Calculated properties

At the PBEsol level, a (11-20) film of RbMgCrBr6 (about 10 Å thick, with I for the outermost Br) shows a mean distance to the nearest neighbour of 2.588 Å, a height between the outermost atoms of 10.31 Å and a distance from a replaced site to the nearest atom of the rest of the film of 2.680 Å. At the r2SCAN level, the (11-20) surface of HgSnS (P3m1) (7.9 Å film) shows a mean distance to the nearest neighbour of 2.708 Å, a distance between the film's outermost nuclei of 7.774 Å and a shortest distance between two atoms of 2.535 Å. According to r2SCAN, the (10-11) Os2SrO6 surface (P-31m) (6.8 Å film) has a mean distance to the nearest neighbour of 1.917 Å, a distance between the film's outermost nuclei of 5.441 Å and a shortest distance between two atoms of 1.769 Å. According to r2SCAN, the (010) surface of Mo2C (Pnnm) (5.2 Å film) has a mean distance to the nearest neighbour of 2.054 Å, a distance between the film's outermost nuclei of 3.734 Å and a shortest distance between two atoms of 2.015 Å.